ordered ferroelectric Hf<sub>0.5</sub>Zr<sub>0.5</sub>O<sub>2</sub>, interstitial B diffusion, +3 charge state by HSE → migration energy along [1 0 0] 0.81 eV